## β-Si<sub>3</sub>N<sub>4</sub>
PBE results
energy relative to the I-43d structure: -99.18 meV/atom